Simulation summary

Formula & Symmetry & Functional & Result \\
\hline
SrGaGe3 & P21/m & DFT (r2SCAN) & Sr 4d PDOS at E$_F$ (states/eV/Sr atom) 0.30; Ga 4s PDOS at E$_F$ (states/eV/Ga atom) 0.064; Ga 4p PDOS at E$_F$ (states/eV/Ga atom) 0.10; Ge 4s PDOS at E$_F$ (states/eV/Ge atom) 0.047; Ge 4p PDOS at E$_F$ (states/eV/Ge atom) 0.29 \\
V3Rh3Pt2 & Pmmm & DFT (r2SCAN) & V 3d PDOS at E$_F$ (states/eV/V atom) 1.21; Rh 4d PDOS at E$_F$ (states/eV/Rh atom) 0.50; Pt 5d PDOS at E$_F$ (states/eV/Pt atom) 0.28 \\
YAg$_6$Al$_6$ & Immm & DFT (r2SCAN) & Y 4d PDOS at E$_F$ (states/eV/Y atom) 0.67; Ag 4d PDOS at E$_F$ (states/eV/Ag atom) 0.053; Al 3p PDOS at E$_F$ (states/eV/Al atom) 0.24 \\
CuAuSn$_6$ & C2/m & DFT (r2SCAN) & Cu 3d PDOS at E$_F$ (states/eV/Cu atom) 0.051; Au 5d PDOS at E$_F$ (states/eV/Au atom) 0.045; Sn 5s PDOS at E$_F$ (states/eV/Sn atom) 0.054; Sn 5p PDOS at E$_F$ (states/eV/Sn atom) 0.51 \\
Hf$_3$Sn & Pm$\bar{3}$m & DFT (r2SCAN) & Hf 5d PDOS at E$_F$ (states/eV/Hf atom) 0.64; Sn 5s PDOS at E$_F$ (states/eV/Sn atom) 0.017; Sn 5p PDOS at E$_F$ (states/eV/Sn atom) 0.29 \\
Hf$_6$WSb$_2$ & P$\bar{6}$2m & DFT (r2SCAN) & Hf 5d PDOS at E$_F$ (states/eV/Hf atom) 0.70; W 5d PDOS at E$_F$ (states/eV/W atom) 0.59; Sb 5s PDOS at E$_F$ (states/eV/Sb atom) 0.005; Sb 5p PDOS at E$_F$ (states/eV/Sb atom) 0.072 \\
LaYAsSe & R3m & r2SCAN+rVV10 & La 5d PDOS at E$_F$ (states/eV/La atom) 0.61; La 4f PDOS at E$_F$ (states/eV/La atom) 0.12; Y 4d PDOS at E$_F$ (states/eV/Y atom) 0.52; As 4s PDOS at E$_F$ (states/eV/As atom) 0.002; As 4p PDOS at E$_F$ (states/eV/As atom) 0.070; Se 4p PDOS at E$_F$ (states/eV/Se atom) 0.066 \\
Ti$_3$Ni$_7$ & P$\bar{1}$ & DFT (r2SCAN) & Ti 3d PDOS at E$_F$ (states/eV/Ti atom) 0.89; Ni 3d PDOS at E$_F$ (states/eV/Ni atom) 0.47 \\
Ca2YMg2 & Cmmm & DFT (r2SCAN) & Ca 3d PDOS at E$_F$ (states/eV/Ca atom) 0.84; Y 4d PDOS at E$_F$ (states/eV/Y atom) 1.14 \\
Sc$_2$ZrSb$_3$ & I4/mmm & r2SCAN+rVV10 & Sc 3d PDOS at E$_F$ (states/eV/Sc atom) 0.39; Zr 4d PDOS at E$_F$ (states/eV/Zr atom) 0.86; Sb 5s PDOS at E$_F$ (states/eV/Sb atom) 0.005; Sb 5p PDOS at E$_F$ (states/eV/Sb atom) 0.11 \\
ZrTiPt6 & P63/mmc & DFT (r2SCAN) & Zr 4d PDOS at E$_F$ (states/eV/Zr atom) 0.058; Ti 3d PDOS at E$_F$ (states/eV/Ti atom) 0.29; Pt 5d PDOS at E$_F$ (states/eV/Pt atom) 0.079 \\
ScRhP & P$\bar{6}$2m & DFT (r2SCAN) & Sc 3d PDOS at E$_F$ (states/eV/Sc atom) 0.68; Rh 4d PDOS at E$_F$ (states/eV/Rh atom) 0.78; P 3p PDOS at E$_F$ (states/eV/P atom) 0.27 \\
Ti$_2$O$_3$F & Pmn2$_1$ & r2SCAN+U & Ti 3d PDOS at E$_F$ (states/eV/Ti atom) 0.63; O 2p PDOS at E$_F$ (states/eV/O atom) 0.039; F 2p PDOS at E$_F$ (states/eV/F atom) 0.024 \\
La2MgBi & P4/mmm & r2SCAN+rVV10 & La 5d PDOS at E$_F$ (states/eV/La atom) 0.32; La 4f PDOS at E$_F$ (states/eV/La atom) 0.038; Bi 6s PDOS at E$_F$ (states/eV/Bi atom) 0.023; Bi 6p PDOS at E$_F$ (states/eV/Bi atom) 0.027 \\
MgRhPdSn & F-43m & DFT (r2SCAN) & Rh 4d PDOS at E$_F$ (states/eV/Rh atom) 0.90; Pd 4d PDOS at E$_F$ (states/eV/Pd atom) 0.33; Sn 5s PDOS at E$_F$ (states/eV/Sn atom) 0.065; Sn 5p PDOS at E$_F$ (states/eV/Sn atom) 0.56 \\
Sc$_3$Cu$_4$Zn$_2$ & C2/m & DFT (r2SCAN) & Sc 3d PDOS at E$_F$ (states/eV/Sc atom) 0.93; Cu 3d PDOS at E$_F$ (states/eV/Cu atom) 0.077; Zn 3d PDOS at E$_F$ (states/eV/Zn atom) 0.008 \\